The point defect Ca_In (3-fold site) in In₃Se₄ [No. 166] (1/12 substitution) was studied in HSE06+D3(BJ) (remark: doubtful), where its ΔE_sub equals -2.7 eV.
The point defect Ta_Zr (site 1 of 2) in Zr₃MoRu₂Si₃ [No. 8] (1/9 substitution) was studied in DFT-PBEsol, where its ΔE_sub equals 0.7 eV.
Within DFT-PBEsol, Pb substituting for Al in HfPdAgAl [F-43m] (1 in 8) is found to have a ΔE_sub of 1.2 eV.
Within DFT-PBEsol, the point defect Ta_Ti (site 3 of 3) in PbTi₃O₇ [No. 11] (1/12 substitution) is found to have a ΔE_sub of 1.1 eV.
Within vdW-DF2, the point defect Se_S (site 1 of 4) in WSnS₂Te₂ [No. 1] (1/8 substitution) (remark: doubtful: it includes the strain energy of another functional's geometry) is found to have a ΔE_sub of 0.5 eV.
Within TM, the point defect Sr_K (site 1 of 2) in α-dipotassium ditelluride (1/18 substitution) (remark: doubtful: it includes the strain energy of another functional's geometry) is found to have a ΔE_sub of -1.6 eV.
Within DFT-HSE06, the point defect Ni_Si in magnesium metasilicate post-perovskite (1/6 substitution) (remark: doubtful: two programs disagree under PBEsol) is found to have a ΔE_sub of 6.2 eV.
Within PET-MAD-S 1.6 (machine-learned potential), the point defect C_P (site 4 of 6) in ordered Ga₀.₆₂₅Al₀.₃₇₅P₀.₇₅As₀.₂₅ [No. 8] (1/12 substitution) is found to have a ΔE_sub of 2.6 eV.
Within DFT-HSE06, the point defect Si_N in InGaNAs [No. 26] (1/8 substitution) (remark: doubtful: it includes the strain energy of another functional's geometry) is found to have a ΔE_sub of 1.9 eV.
The point defect Na_Li in LiUO₃ [No. 161] (1/8 substitution) was studied in vdW-DF2 (remark: doubtful: it includes the strain energy of another functional's geometry), where its ΔE_sub equals 0.7 eV.
Bi substituting for Ti in Ti3Ni4 [R-3] (1 in 12) was studied in DFT-r2SCAN (remark: doubtful: the cells may differ in a second way, such as a distortion that only some of them made, so their differences needn't come from the stated change), where its ΔE_sub equals 1.4 eV.
Within DFT-HSE06, the point defect Ti_Zr (12-fold site) in Zr₃Ni₄Si₄ [No. 71] (1/9 substitution) is found to have a ΔE_sub of 0.5 eV.